{"compound": "Sb5AlN3P3", "space_group": "P3m1, #156", "method": "HSE06 hybrid DFT", "formation energy [eV per atom]": 0.3}
{"compound": "IrPb", "space_group": "Cmcm, #63", "method": "HSE06 hybrid DFT", "theoretical band gap [eV]": 0.0}
{"compound": "Cu2HgSnS4", "space_group": "I-42m", "system": "-1.6% uniaxial strain along [100]", "method": "DFT (PBEsol)", "energy relative to the unstrained cell [meV/atom]": 0.678, "uniaxial stress, positive in tension [GPa]": -0.636}
{"compound": "Y2NiSi", "space_group": "Amm2", "method": "HSE06 hybrid DFT", "transverse speed of sound in a polycrystal [km/s]": 2.826, "elastic Debye temperature [K]": 337.7}